DFT results

## LiCuIn₄AsPS₄ in Pmn2₁
r2SCAN meta-GGA results
remark: doubtful
hole mass (harmonic mean over directions): 0.408 m_e

## Cu₂TeCl₆ in R-3
r2SCAN+D3(BJ) results
remark: doubtful
hole mass (harmonic mean over directions): 3.508 m_e